the study of doping limits (r2SCAN+rVV10, against HSE06's band edges) predicts that Al3SbTe3 [P21] has a p-type dopability limit above the valence band edge of 0.37 eV, an E_C − E_F at the n-type doping limit of 0.64 eV and a min(n-type doping limit below CBM, p-type doping limit above VBM) of 0.37 eV.